| Formula | Symmetry | Case | observed | Method | Work function [eV] |
|---|---|---|---|---|---|
| BaGe2P2 | P42mc | (001) surface, ending in half a plane of Ba over 2 Ge | - | r2SCAN | 3.9 |
| TiNbFe4(100) surface | F-43m, cubic | outermost layer half a plane of Ti, subsurface 2 Fe | - | r2SCAN | 4.0 |
| CaPd5P2(001) surface | Immm, orthorhombic | outermost layer half a plane of CaPd, subsurface 2 Pd | - | r2SCAN | 3.2 |
| FeNi4(101) surface | I4/m, tetragonal | outermost layer Ni, subsurface Ni, Ni and Ni | FeNi4 (Fm-3m): work function 5 eV | r2SCAN | 4.4 |